Simulation summary

We ran DFT (PBEsol) on hexagonal AlN (aluminum nitride) (space group P6_3mc) (wurtzite structure, in biaxial tension in (10-10), equal strains in the plane, free along its normal) (remark: not checked against measurements) and found that its biaxial σ_ideal (true stress, first peak) is 38.0 GPa and its nominal equibiaxial strain at the stress maximum is 16 %. We ran RPBE on SiC (space group P63mc) (4H polytype, in biaxial tension in (0001), equal strains in the plane, free along its normal) (remark: not checked against measurements) and found that its biaxial σ_ideal (true stress, first peak) is 43.1 GPa and its nominal equibiaxial strain at the stress maximum is 20 %. When MoSi2 (space group I4/mmm) (C11b structure, in biaxial tension in (110), equal strains in the plane, free along its normal) is calculated with RPBE (remark: not checked against measurements; in r2SCAN an instability sets in before the peak), the biaxial σ_ideal (true stress, first peak) is 30.9 GPa and the nominal equibiaxial strain at the stress maximum is 14 %.